Calculated properties

* InGaZnO4 (P2/m, monoclinic), mercury dopant on a gallium site (Hg_Ga), Ga and Zn ordered in rows, charge 0, spin 1/2, about Cs symmetry, nucleus: Zn with 5 O at 1.98 to 2.18 Å, 2.07 Å from the atom with the most spin, mean of 2 alike: HSE06 ⁶⁷Zn quadrupolar coupling constant C_Q 15.5 MHz, η 0.52, local spin population from Voronoi analysis -0.001 electrons, site-projected net spin of s character (PAW sphere) -0.002 electrons, p contribution to the site's PAW-sphere spin magnetisation -0.002 electrons, integrated d spin density inside the atomic PAW sphere 0.002 electrons
* wurtzite ZnO (P63mc, hexagonal), complex of a vacant zinc site and an indium dopant on a zinc site (Va_Zn–In_Zn), charge 0, spin 1/2, about C1 symmetry, nucleus: Zn with 4 O at 1.93 to 2.00 Å, 2.0 Å from the atom with the most spin: r2SCAN on HSE06 geometries ⁶⁷Zn quadrupolar coupling constant C_Q 14.2 MHz, local spin population from Voronoi analysis 0.010 electrons